First-principles data

Compound & Space group & Functional & Bulk elastic modulus [GPa] \\
\hline
Ba2PtAg & P2_1/m, #11 & DFT (r2SCAN) & 34 \\
Ag3As11 & Cm, #8 & r²SCAN+rVV10 & 46 \\
HgCdS2 & Pna2_1, #33 & r²SCAN+rVV10 & 62 \\
monoclinic Cu2SiS3 & Cc, #9 & DFT (r2SCAN) & 87 \\
YNiZn & Pnma & DFT (r2SCAN) & 95 \\
CaPdPt2Si2 & P-3m1 & DFT (r2SCAN) & 117 \\
CuCrW2O8 & C2/c, #15 & r²SCAN+U & 170 \\
Nb6CuGa & Pm-3 & DFT (r2SCAN) & 175 \\
La2ZnMnO6 & P21/c & r²SCAN+U & 164 \\
La4RhIrAu2 & P2/m & DFT (r2SCAN) & 64 \\
AlB & R3m, #160 & DFT (r2SCAN) & 138 \\
Sr2RhPt & Amm2, #38 & DFT (r2SCAN) & 49 \\
Hg3S2I2 & Imma, #74 & r²SCAN+rVV10 & 23 \\
Y3AuAl2 & P4/mmm, #123 & DFT (r2SCAN) & 72 \\
CoPd2 & C2/m, #12 & DFT (r2SCAN) & 176 \\
RbGd2CuS4 & Cmcm, #63 & DFT (r2SCAN) & 56 \\
FePdPt6 & P4/mmm, #123 & DFT (r2SCAN) & 247 \\
Au3Ge2Bi2 & C2/m, #12 & r²SCAN+rVV10 & 64 \\
Ag3Mn3TiS8 & R-3m & DFT (r2SCAN) & 72 \\
PdPtCu2 & Cmmm, #65 & DFT (r2SCAN) & 195 \\
Mn2NbSe6 & C2/m, #12 & r²SCAN+rVV10 & 35 \\
La4BiAsTe2 & P2/m, #10 & r²SCAN+rVV10 & 60 \\
HfAu2Zn & Fm-3m, #225 & DFT (r2SCAN) & 154 \\
Mg2FeNb2O8 & C2/c & r²SCAN+U & 143 \\
C24H30Cd2N2O10 & P-1, #2 & r²SCAN+rVV10 & 20 \\
PdSnS4 & P2/m, #10 & r²SCAN+rVV10 & 42 \\
ZnIn2Te2Se2 & C2, #5 & r²SCAN+rVV10 & 34 \\
SrY5S6 & C2/m & DFT (r2SCAN) & 91 \\
Ba2RhPdSn4 & Amm2, #38 & DFT (r2SCAN) & 56 \\
KAsSe2 & Cc, #9 & r²SCAN+rVV10 & 15 \\
Bi2MgSnO6 & R3, #146 & DFT (r2SCAN) & 93 \\
Ca2PtAl & R3m & r²SCAN+rVV10 & 32 \\